Simulation summary

OH/H-terminated Ge(100)-(2×1) (one of each per dimer, all OH on one side of the row), etch step (*Ge)2(*GeH)Ge(OH) + HCl(g) → (*Ge)2GeCl(OH) + *GeH2 (HCl breaking the Ge-Ge dimer bond), Ge with initial-state bonds to O at 1.80 Å and to Ge at 2.44, 2.45 and 2.51 Å, 2.51 Å bond cleaving, in a 1.28 nm² cell by r²SCAN+rVV10 -> d(Ge–Cl) of the new bond in the product 2.20 angstrom, d(Ge–H) of the new bond in the product 1.52 angstrom